Crystal, Space group, Case, Functional, Remark, Result
Ti atom at an interstitial site inside a suspended 2H-WSe2 monolayer, -, -, hybrid DFT (HSE06), the same atoms are lower as another defect; such values missed their lab check, double acceptor level (-/2-) above Ev 2.48 eV; double acceptor level (-/2-) below Ec -0.40 eV; (-1/-2) charge transition level relative to the vacuum level -2.99 eV
MgO, Fm-3m, "As on O's site, charge -1, no free-carrier scattering, 1e20 defects/cm³", r2SCAN + T-matrix and Boltzmann transport, this method missed its lab check on dopants that give free carriers; the defect's scattering is probably a little low, κ_lat at 300 K with boundary scattering (L = 20 nm) 14.3 W m⁻¹ K⁻¹; κ_lat at 300 K with boundary scattering (L = 100 nm) 21.0 W m⁻¹ K⁻¹; κ_lat at 300 K with boundary scattering (L = 1000 nm) 28.0 W m⁻¹ K⁻¹
free-standing (011) slab of monoclinic (P21/c) HfO2 with 8 cation layers, -, "bare slab, in-plane cell relaxed, areas from the unrelaxed cell", PBEsol on r2SCAN+rVV10 geometries, not checked against measurements, surface formation energy (mean of both faces) 1.6 J/m²; relative energy with the bulk monoclinic (P21/c) phase set to zero 468.8 meV per cation; absolute value of the vacuum-level discontinuity across the film 0.01 eV
gaseous CHBr, -, name: bromomethylene, ωB97M-V//ωB97X-D3(BJ), a ground state's spin is unsure, multiplicity of the most stable spin state 1
amorphous In-Ga-Zn oxide (In:Ga:Zn = 3:1:1), -, "Zn atom (bonded to 6 O; to 5 O without the defect; 3.15 Å from the defect) at an O vacancy holding one H (charge -1; as H on metal; the missing O was bonded to 2 In and 1 Zn; nearest metals In at 1.6 Å, In at 2.1 Å, In at 2.2 Å, Zn at 2.6 Å and Zn at 3.1 Å)", HSE06 on r2SCAN geometries, "such values missed their lab check; a learned potential made the glass; it may ionize in a larger cell; metals trap two of the electrons, and in HSE06 such forms are almost never as stable as charge +1", ⁶⁷Zn quadrupole coupling constant (C_Q) -12.3 MHz
hcp Ru(0001) / C2/m CuAl(010) junction, -, "bottom layer named first, 11:1 surface-cell coincidence, residual strain ≤ 2.7%, close-packed rows at 5° to those of the preceding crystal", r2SCAN + Landauer transport, this method missed its lab check on sharp joins of pure metals; an idealized interface; a lower structure may exist, specific resistance (resistance × area) 3.82 fΩ m²; average reflection probability R for electrons incident from the lower Ru side 88.0 %; average reflection probability of electrons arriving from the overlying CuAl 67.6 %; Landauer conductance per unit cross-sectional area 0.2038 ×10¹⁵ S/m²
Pt2Mo-type VNi2, -, "(111)-oriented single crystal, current direction [1-10], completely diffuse boundary scattering at the surfaces", r2SCAN + a Boltzmann size-effect model, not checked against measurements; its bulk resistivity comes from a calculation that missed its lab check, thin-film resistivity at 295 K and 5 nm thickness 18.8 micro-ohm cm; thin-film resistivity at 295 K and 10 nm thickness 15.5 micro-ohm cm; thin-film resistivity at 295 K and 20 nm thickness 13.8 micro-ohm cm
reaction 31 Ni(tmeda)Cl2(g) + 12 SiCl4(g) + 55 H2(g) → Ni31Si12(s) + 31 tmeda(g) + 110 HCl(g), -, tmeda: tetramethylethylenediamine, r2SCAN+rVV10//rev-vdW-DF2, "this method missed its lab check, putting depositions too far uphill", "electronic energy of reaction 61.20 eV; free energy change of the reaction at 200 °C, 1 bar of each gas 20.57 eV; free energy change of the reaction at 300 °C, 1 bar of each gas 12.73 eV; free energy change of the reaction at 400 °C, 1 bar of each gas 4.96 eV"